Q: What does r²SCAN give for FeTi (Pm-3m)?
A: The plasma energy ħω_p is 3.7 eV, the Fermi-surface rms of the electron group velocity is 0.60 ×10⁶ m/s, the total density of states at E_F (spin up + spin down) is 0.19 per eV per atom, the Eliashberg coupling constant λ is 0.10, the transport electron-phonon coupling constant is 0.10 and the energy below which phonons contribute 50% of the transport coupling constant λ_tr is 30 meV.

Q: What does r²SCAN give for B₄Rh₅Sr₂ (Fmmm)?
A: The plasma energy ħω_p is 3.3 eV, the Fermi-surface rms of the electron group velocity is 0.38 ×10⁶ m/s, the total density of states at E_F (spin up + spin down) is 0.43 per eV per atom, the Eliashberg coupling constant λ is 0.65, the transport electron-phonon coupling constant is 0.53 and the energy below which phonons contribute 50% of the transport coupling constant λ_tr is 23 meV.